DFT results

With r2SCAN, we obtain for EuCu [Pm3̄m] a Eu–Cu nearest-neighbor distance of 3.12 Å.
With r2SCAN, we obtain for BaSn(SO₄)₂ [P3̄] a S–O nearest-neighbor distance of 1.48 Å, a Sn–O nearest-neighbor distance of 2.47 Å and a Ba–O nearest-neighbor distance of 2.92 Å.
Calculations on La₈As₃Se₄ [C2/m] with r²SCAN+rVV10 yield an average volume per atom of 30.2 A^3/atom.
With r2SCAN, we obtain for Ca3Co2Ge4 [C2/m] an EFG tensor eigenvalue Vzz for Co of 4.07 ×10²¹ V/m², an asymmetry parameter η of the Co EFG tensor of 0.81, a magnitude of e²qQ/h at the Co site of 41.3 MHz and a max. NQR freq. (Co) of 8.24 MHz.
Calculations on the 99Ru Mössbauer spectrum of CaRu₂Sb₂ [I4/mmm] with r2SCAN yield a Ru IS vs. Ru metal of -0.69 mm/s, a quadrupole coupling eQV_zz at the Ru site of 0.02 mm/s, an EFG tensor eigenvalue Vzz for Ru of 0.25 ×10²¹ V/m² and an asymmetry parameter η of the Ru EFG tensor of 0.00.
With r²SCAN+rVV10, we obtain for K4PH [C2/c] a mh* (∥ b) of 2.2 mₑ, a hole effective mass at 10° from the normal to the ab plane of 5.0 mₑ and a hole effective mass at 10° from the a axis of 9.5 mₑ.
With r2SCAN, we obtain for Li3CeBi2S6 [C2/m] a ⟨V_Bader⟩(Li) of 4.1 Å^3, a ⟨V_Bader⟩(Ce) of 20.1 Å^3, a ⟨V_Bader⟩(Bi) of 21.3 Å^3 and a ⟨V_Bader⟩(S) of 31.4 Å^3.
Calculations on NaGaUCl₆ [P3̄1c] with r²SCAN+U yield a net magnetic moment μ of 0.22 μ_B/atom.
Calculations on MgAu₅Ge [P4/mmm] with r2SCAN yield a ΔHf of -0.18 eV per atom.
With r2SCAN, we obtain for Rb₂KSnF₆ [R3̄m] a Bader partial charge averaged over Rb sites of 0.91 e, a Bader partial charge averaged over K sites of 0.89 e, a Bader partial charge averaged over Sn sites of 2.22 e and a Bader partial charge averaged over F sites of -0.82 e.
With r²SCAN+SOC, we obtain for MoO2(NO3)2 [P21/c] a SOC-corrected r2SCAN band gap of 3.19 eV.
With r²SCAN+rVV10, we obtain for RbEu₂I₅ [P2₁/c] a net magnetic moment μ of 1.75 μ_B/atom.